First-principles data

We ran r2SCAN on HSE06 geometries on Hf on Al's site next to a vacancy of O in θ-Al2O3 (C2/m) (charge 0, spin 1/2, on the Al site with 6 O at a mean 1.93 Å and the O site with 3 Al at a mean 1.79 Å, about Cs symmetry, nucleus: Al with 3 O at 1.78 to 1.83 Å, 2.86 Å from the atom with the most spin, mean of 2 alike) and found that its quadrupole coupling eQVzz/h of ²⁷Al is 5.71 MHz and its net spin on the atom (in its Voronoi cell) is 0.133 electrons.
When the Mg_Al–Mg_Al complex in wurtzite aluminum nitride (No. 186) (charge 0, spin 1, about Cs symmetry, nucleus: Al with 4 N at 1.89 to 1.90 Å, 5.76 Å from the atom with the most spin) is calculated with PBEsol on HSE06 geometries, the quadrupole coupling eQVzz/h of ²⁷Al is 1.51 MHz and the net spin on the atom (in its Voronoi cell) is -0.002 electrons.